Computed values

According to SCAN, B2 HfRh has a spin moment of rhodium of 0.00 μB.